First-principles data

[HSE06] tetragonal SnNd2LaO [P4/mmm, No. 123], -2% (001) biaxial strain: spin polarisation near the Fermi level = 36.60 %, largest spin moment on one atom = 3.107 μB, mean in-plane stress, positive in tension = -2.730 GPa
[AK13] orthorhombic AlScAgLiSe4 [Aem2, No. 39] (remark: doubtful): mean electron effective mass = 0.69 m_e
[r²SCAN] TaNb2Ru8Co [Cm], -1.5% biaxial strain in the (001) plane: volume = 14.0 Å³/atom
[HSE06] monoclinic AlWO4 [C2/m, No. 12], +2% (100) biaxial strain: theoretical band gap = 2.27 eV